- trigonal diniobium nitride (No. 162), indium diffusion via vacancies, Nb-site substitutional–vacancy pair, vacancy also on the Nb site: r2SCAN meta-GGA QTAIM charge of In in the ground-state configuration 0.28 e, μ(In) in the lowest-energy state 0 μB, relaxation volume in the lowest-energy state -0.3 Å³, nearest indium-nitrogen separation in the lowest-energy state 2.33 Å, nearest indium-niobium separation in the lowest-energy state 2.93 Å
- germanium-I, (In_Ge + Va_Ge) complex, at the measured lattice, charge -1, atom: In with 6 Ge at 2.83 to 2.88 Å, part of the defect: r2SCAN meta-GGA (remark: the ground state's spin is unsure) QTAIM atomic charge of In in the ground state 0.55 e